Compound, Symmetry, Case, Functional, Remark, Result
nickel monosilicide, "Pnma, #62", "defect pair formed by two off-centre O-on-Ni substitutionals, MnP structure, supercell of 96 lattice sites, interatomic distance 2.80 Å, site-to-site distance 3.34 Å, 1 shared host neighbour(s), every O bonded to 3 Si", DFT (r2SCAN), not checked against measurements; may include binding to the vacancy beside O, binding energy of the complex (positive if association is favoured) -0.451 eV
amorphous ternary oxide containing gallium and zinc in a mole ratio of 1 to 2, -, "O atom (bonded to 1 Ga and 3 Zn; 2.51 Å from the defect) at an O vacancy (charge 0; the missing O was bonded to 1 Ga and 3 Zn; nearest metals Zn at 1.4 Å, Ga at 1.7 Å, Zn at 1.9 Å, Zn at 2.4 Å and Zn at 3.4 Å)", DFT (r2SCAN), "such values missed their lab check; a learned potential made the glass; the sign means little, as η is near 1", ¹⁷O NMR quadrupolar coupling parameter C_Q -2.15 MHz; η (EFG) 0.92
theta-aluminium oxide, -, "missing aluminum atom, aluminum site having 4 oxygen neighbours, mean distance 1.77 Å, excess of spin-up over spin-down worth 2 μB at charge -1 and 1 μB at charge -2, charge -2 relaxed to a metastable form", hybrid DFT (HSE06), "the carrier changes its orbital on the way; such barriers missed their lab check, and real ones can be far lower", "Marcus electron-capture barrier, q = -1 1.51 eV; activation barrier for capture of a hole at charge -2, Marcus model 0.22 eV"
non-crystalline In–Ga–Zn oxide with [In]:[Ga]:[Zn] = 2:3:1, -, "O atom (bonded to 4 Ga; 2.53 Å from the defect) at an O vacancy holding one H (charge -1; as H on metal; the missing O was bonded to 1 In, 2 Ga and 1 Zn; nearest metals In at 1.6 Å, Ga at 2.0 Å, Ga at 2.1 Å, Zn at 2.7 Å and Ga at 3.5 Å)", DFT (r2SCAN), "not checked against measurements; a learned potential made the glass; it may ionize in a larger cell; metals trap two of the electrons, and in HSE06 such forms are almost never as stable as charge +1; without the cell's charged background, about 0.2 eV higher per unit of positive charge; with the core hole its sign may differ", O 1s XPS binding energy shift (initial-state approximation) referenced to the mean of all O sites in the defect-free film -0.06 eV; initial-state O 1s core-level binding energy shift relative to the same atom in the defect-free structure -0.21 eV